Compound  Symmetry  System  Theory  Remark  Result
monoclinic NbLuO4  P2/c, No. 13  point defect Lu_Nb, Δμ at the growth limit of lowest defect ΔHf  r²SCAN with HSE06 band edges  -  ΔHf (EF = E_VBM + Eg/2) 0.95 eV
monoclinic AuNaRbAs  P2_1/m, No. 11  Au-197 Mossbauer data  r²SCAN+rVV10  -  Au Mössbauer ΔEQ -5.29 mm/s; zz component of the Au electric-field-gradient tensor in its principal axis system -48.0 ×10²¹ V/m²; asymmetry parameter of the electric field gradient at Au 0.49
tetragonal Be2SeS  I-42d, No. 122  -  DFT-r2SCAN  signs depend on the cell's orientation  electronic contribution to the Pockels coefficient r63 0.45 pm/V; electronic contribution to the Pockels coefficient r41 0.45 pm/V
Al4SiC4  P63mc  -  HSE06 with spin–orbit coupling  -  intrinsic Seebeck coefficient at 900 K -787 μV/K